DFT results

| formula | symmetry | system | method | remark | result |
|---|---|---|---|---|---|
| free-standing (0001) film of 4 cation layers cut from hexagonal (P-3m1) La₂O₃ | - | 1 units of 2 N in place of 3 O on every face per 53 Å² cell, 2×2, Miller indices referred to a 3.9 × 3.9 × 6.1 Å cell | r2SCAN+rVV10 | not checked against measurements | mean cation–O bond length for 3-coordinate O at the surface 2.34 angstrom; mean net Bader charge of surface O coordinated to 3 metal atoms -1.37 e |
| SiO2 on Si(001) (model 2) | - | Si dangling bond (backed by three Si, a centre of the Pb family) near the interface, 1.1 Å into the Si from interface 1, total charge +1, reaction: Si-H → bare Si + H in a nearby bond | HISS | one path at one site in one model; the same calculation in HSE06 missed its lab check | saddle-point energy vs. neutral passivated site plus a hole at E_V of Si 2.36 eV; final-state energy vs. neutral passivated site plus a hole at E_V of Si 1.51 eV |
| W(110), with half a layer of O in threefold hollows (2×1) | - | surface W atom (bonded to 2 O and 10 W, and to N of the adsorbate; 1.0 Å below the adsorbate-free surface's top heavy atom) beside the adsorbed product of the step Hf(NMe2)4 → Hf(NMe2)3* + NMe2*, coverage 0.88 per nm² | r2SCAN+rVV10 | the product may have lower forms | shortest W-O bond distance 2.06 angstrom; longest W–O bond length 2.11 angstrom; smallest bonded W–W distance 2.59 angstrom; largest bond length d(W–W) 3.26 angstrom; W(surface)-N(adsorbate) bond distance 2.23 angstrom |
| α-cristobalite SiO₂(101) terminated by 4.9 non-geminal single silanol groups per nm² | - | reaction O-Zr(NMe2)3* + O → O-Zr(NMe2)2(NMeCH2)* + OH (hydrogen abstraction by a radical; following O-H* + Zr(NMe2)4 → O-Zr(NMe2)3* + HNMe2; the grafted Zr is bonded to one O and one OH of the surface), 1.63 nm² simulation cell | rev-vdW-DF2//r2SCAN+rVV10 | not checked against measurements; the starting surface has a lower form | best-site reaction energy including product desorption, from separated reactants to separated products (best of the sites found) -0.86 eV |
| monoclinic ZrO2 | P21/c | Hf on Zr's site next to Ti on Zr's site, charge -1, spin 1/2, about C1 symmetry, nucleus: O with 2 Zr at 2.04 to 2.06 Å and 1 Ti at 2.06 Å, 2.06 Å from the atom with the most spin | HSE06 | - | ¹⁷O A-tensor eigenvalue of smallest magnitude 0.65 MHz; ¹⁷O A-tensor eigenvalue of intermediate magnitude 3.72 MHz; ¹⁷O HFC principal value A_ii (greatest in magnitude) 4.17 MHz; core contribution to the ¹⁷O Fermi contact term -1.00 MHz |
| NiF₂(110) | - | reaction Ni* + 2 F* + 2 C2H6(g) → Ni vacancy + Ni(C2H5)2(g) + 2 HF(g) at a top Ni atom (originally bonded to 5 F), in-plane supercell area: 1.20 nm2 | rev-vdW-DF2//r2SCAN+rVV10 | r2SCAN+rVV10 missed its lab check on which materials etch; its electronic state is in doubt | overall ΔE per removed atom 5.32 eV |
| rearranged form of bare monoclinic HfO2(001), then modified (O replaced by S: 0.9 per nm²) | - | recoil ejection of S from the surface, kick along the outward normal to the S atom, which has 3 S-Hf bonds to the surface and is outermost, 1.06 nm² cell at 0 K | r2SCAN molecular dynamics | not checked against measurements; from the kinematics of one elastic head-on hit from behind, so not a sputtering threshold | minimum He ion energy needed to transfer the threshold recoil energy 21.0 eV; minimum Ne ion energy needed to transfer the threshold recoil energy 8.75 eV; minimum Ar ion energy needed to transfer the threshold recoil energy 8.40 eV; minimum Kr ion energy needed to transfer the threshold recoil energy 10.4 eV; minimum Xe ion energy needed to transfer the threshold recoil energy 13.2 eV; minimum electron kinetic energy needed to reach the recoil threshold 110 keV |
| amorphous In-Ga-O with In:Ga = 1:5 | - | O atom (bonded to 3 Ga; 3.05 Å from the defect) at interstitial H (charge -1; as a hydroxyl; nearest metals Ga at 2.3 Å, Ga at 2.6 Å, In at 2.7 Å, Ga at 2.8 Å and Ga at 3.1 Å) | r2SCAN | not checked against measurements; a learned potential made the glass; metals trap two of the electrons, and in HSE06 such forms are almost never as stable as charge +1; without the cell's charged background, about 0.2 eV higher per unit of positive charge; with the core hole its sign may differ | O 1s binding energy shift in the initial-state approximation, relative to the O mean in the pristine film 0.65 eV; O 1s binding energy shift without final-state effects, relative to the same atom in the absence of the defect 0.13 eV |
| bare amorphous Al2O3 | - | etch step *AlBr2 + HBr(g) → *AlBr2-Br + H (on 1 Br) (HBr splitting its H-Br bond; once the site has reacted with 2 HBr), at a site with one Al that starts bonded to O at 1.70, O at 1.78, O at 1.83 and Br at 2.29 Å, 1.11 nm² cell | r2SCAN+rVV10 | one patch of a glass that a learned potential made; the path only exchanges a proton, and ends with the molecule whole; the reference surface relaxed to a lower form; the site starts with other ligands than the equation's; so low a frequency is only rough | lower bound on the magnitude of the TS imaginary frequency 17 1/cm |
| gas-phase reaction (C5H5)Rh(CH2CHCHCH2) + CH₃OH → Rh(CH₂CHCHCH₂)(CH₃O) + cyclopentadiene | - | - | r2SCAN-D4//ωB97X-D3(BJ) | the same calculation in ωB97M-V missed its lab check on activation energies; the saddle lies below the separated products | ΔH‡(298 K) relative to separated reactants on the singlet surface 102.9 kJ/mol |
| (Zn, Ge)-codoped GaN in the rocksalt structure (4.17% and 4.17% of cation sites, respectively) | - | 0 GPa, Ga₄₄Zn₂Ge₂N₄₈ quasirandom supercell, single configuration | r2SCAN+rVV10 | the same calculation in HSE06 missed its lab check | computed energy gap (counting any defect levels) 0.77 eV |
| amorphous 1:4:1 indium-gallium-zinc oxide | - | O atom (bonded to 2 Ga and 1 Zn; 3.50 Å from the defect) at interstitial H (charge -1; as H on metal; nearest metals Ga at 1.6 Å, Zn at 2.4 Å, Ga at 2.8 Å, Zn at 2.9 Å and Ga at 3.0 Å) | LAK on r2SCAN geometries | such values missed their lab check; a learned potential made the glass; usually not the lowest form at this charge | electric quadrupole coupling constant C_Q of the O-17 nucleus 5.16 MHz |